Calculated properties

Be4TeO3 (Amm2, #38); GGA-PBEsol; E_form: -1.60 eV/atom
V3CrB2 (Fmm2, #42); r²SCAN; E_form: -0.51 eV/atom
HfTa2Nb2 (C2/m, #12); mBEEF; E_form: 0.05 eV/atom
Rb3K3TeS2Se3 (R3, #146); vdW-DF3-opt1; E_form: -0.98 eV/atom